Computed values

Crystal; Space group; Theory; Electron effective mass [m0]
monoclinic MnS2; C2/m; r²SCAN+rVV10; 1.10
Np(PO4)F2; Pmmn; r²SCAN+rVV10; 21.00
rock-salt ScN; Fm-3m; r2SCAN meta-GGA; 0.25
Sr3LaNb3O12; R3; r2SCAN meta-GGA; 2.40
triclinic MnCo2O6; P-1; r²SCAN+U+rVV10; 6.00
Li3GaF6; C2/c; r2SCAN meta-GGA; 0.74
orthorhombic CdLiNa2Br5; Cmc2_1; r²SCAN+rVV10; 0.35
trigonal Ni2MgRb3F9; P-3m1; r²SCAN+U; 10.00
tetragonal VTi3Sr4O12; I4/mmm; r²SCAN+U; 1.00
orthorhombic BaK4Si3O9; Ama2; r2SCAN meta-GGA; 0.49
tetragonal BeCN2; I-42d; r2SCAN meta-GGA; 0.94
tetragonal Mg2KRb2H7; I4/mmm; r2SCAN meta-GGA; 0.83